{"compound": "Sr6N3BrF2", "space_group": "P-3m1", "method": "r²SCAN + spin-orbit coupling", "valence spin splitting [meV]": 0.00, "valence spin splitting coefficient α [eV Å]": 0.00, "conduction spin splitting [meV]": 0.00, "conduction spin splitting coefficient α [eV Å]": 0.00}
{"compound": "Pd9Al2Te", "space_group": "P4/mmm", "method": "DFT-r2SCAN", "mean Bader basin volume (Pd) [Å³]": 16.6, "mean Bader basin volume (Al) [Å³]": 7.5, "mean Bader basin volume (Te) [Å³]": 18.6}
{"compound": "HgPuV2O8", "space_group": "C2/m", "method": "r²SCAN shifted to the HSE06 gap", "onset of direct absorption at 1 per μm [eV]": 3.30, "calculated onset above band gap [eV]": 0.18, "onset of direct absorption at 10 per μm [eV]": 3.60, "direct absorption at 589 nm [per μm]": 0.00, "efficiency of an ideal solar cell 0.5 μm thick by direct absorption [%]": 1.7}
{"compound": "In2Te5", "space_group": "I4/m", "method": "r²SCAN+rVV10", "elastic constant (C11) [GPa]": 44.9, "elastic constant (C12) [GPa]": 4.6, "elastic constant (C13) [GPa]": 9.8, "elastic constant (C33) [GPa]": 60.2, "elastic constant (C44) [GPa]": 13.9, "elastic constant (C66) [GPa]": 16.4}
{"compound": "Y2TaPt4Ga3", "space_group": "P-4m2", "method": "DFT-r2SCAN", "formation energy [eV per atom]": -0.96}
{"compound": "Tm5Sb3", "space_group": "Pnma", "method": "r²SCAN+rVV10", "permittivity at 633 nm (ε1)": 3.7, "permittivity at 633 nm (ε2)": 11}
{"compound": "RbLiZrSe3", "space_group": "P21/m", "method": "r²SCAN+rVV10", "energy above hull [meV/atom]": 0.0, "cohesive energy [eV/atom]": 4.33, "density [g/cm³]": 4.33}
{"compound": "La2CuGaSe5", "space_group": "Cmc21", "method": "r²SCAN+rVV10", "mean Bader charge (La) [e]": 1.83, "mean Bader charge (Cu) [e]": 0.36, "mean Bader charge (Ga) [e]": 1.07, "mean Bader charge (Se) [e]": -1.02}
{"compound": "VOF2", "space_group": "Cc", "method": "r²SCAN+U", "electron density of states mass [m_e]": 8.6, "effective density of conduction states at 300 K [per cm³]": 6.4e+20, "distance to the next conduction band of its spin [eV]": 0.00, "hole mass [m_e]": 15, "hole density of states mass [m_e]": 22, "effective density of valence states at 300 K [per cm³]": 2.6e+21}
{"compound": "Na3Ho2BiO6", "space_group": "C2/m", "method": "DFT-r2SCAN", "electron density of states mass [m_e]": 5.2, "effective density of conduction states at 300 K [per cm³]": 3e+20, "distance to the next conduction band [eV]": 1.10, "hole mass [m_e]": 3.5, "hole density of states mass [m_e]": 9.2, "effective density of valence states at 300 K [per cm³]": 7e+20}
{"compound": "Ba2MnSe3", "space_group": "Pnma", "method": "DFT-HSE06", "calculated least direct gap [eV]": 2.53}
{"compound": "ScNbC", "space_group": "Pmmn", "method": "DFT-r2SCAN", "elastic constant (C44) [GPa]": 90.7, "elastic constant (C55) [GPa]": 40.5, "elastic constant (C66) [GPa]": 118}